{"formula": "Mg2CrPt9", "sg": "#123", "xc": "r2SCAN", "Drude plasma frequency [eV]": 3.71, "r.m.s. Fermi speed [×10⁵ m/s]": 2.91, "ρλ [×10⁻¹⁶ Ω m²]": 11.5, "minimum plasma frequency [eV]": 3.29, "largest principal plasma frequency [eV]": 3.90, "ρ0λ along the best axis [×10⁻¹⁶ Ω m²]": 10.5}
{"formula": "NbPt5", "sg": "#65", "xc": "r2SCAN", "Drude plasma frequency [eV]": 4.41, "r.m.s. Fermi speed [×10⁵ m/s]": 4.02, "ρλ [×10⁻¹⁶ Ω m²]": 11.2, "minimum plasma frequency [eV]": 3.57, "largest principal plasma frequency [eV]": 4.86, "ρ0λ along the best axis [×10⁻¹⁶ Ω m²]": 9.53}